DFT results

Zr2TiPd4Sb4 (I-42m), at 300 K
functional: DFT (r2SCAN)
ω at 50% κph accumulation: 43 1/cm
ω at 90% κph accumulation: 93 1/cm